Computed values

hexagonal Ca5Pb3 in P6_3/mcm, indium on the lead site, 1/12 substitution by r²SCAN (remark: doubtful) → energy of substitution 0.47 eV
rhombohedral In2Al6As3Sb5 in R3m, silicon on the antimony site (site 5 of 5), 1/15 substitution by HSE (remark: doubtful: it includes the strain energy of another functional's geometry) → energy of substitution 1.44 eV
monoclinic HfPt3S8 in C2/m, aluminum on the platinum site (site 2 of 2), 1/9 substitution by r²SCAN (remark: doubtful: it includes the strain energy of another functional's geometry) → energy of substitution -1.27 eV
trigonal MgHg2Zn3Te6 in P3m1, indium on the mercury site (site 2 of 2), 1/8 substitution by SCAN+rVV10 (remark: doubtful: it includes the strain energy of another functional's geometry) → energy of substitution 0.24 eV